amorphous gallium-zinc oxide (1:1 Ga:Zn), O atom (bonded to 4 Zn; 1.65 Å from the defect) at interstitial H (charge +1; as a hydroxyl; nearest metals Ga at 2.4 Å, Zn at 2.6 Å, Zn at 2.6 Å, Ga at 2.6 Å and Zn at 2.7 Å); HSE06 on r²SCAN geometries (remark: such values missed their lab check; a learned potential made the glass); quadrupole coupling C_Q of ¹⁷O: 2.45 MHz
amorphous gallium-zinc oxide (2:1 Ga:Zn), O atom (bonded to 2 Ga and 1 Zn; 2.79 Å from the defect) at interstitial H (charge -1; as a hydroxyl; nearest metals Ga at 2.5 Å, Ga at 2.5 Å, Ga at 2.6 Å, Ga at 3.0 Å and Ga at 3.1 Å); LAK on r²SCAN geometries (remark: such values missed their lab check; a learned potential made the glass; metals trap two of the electrons; includes a lasting rearrangement of the glass); quadrupole coupling C_Q of ¹⁷O: 5.17 MHz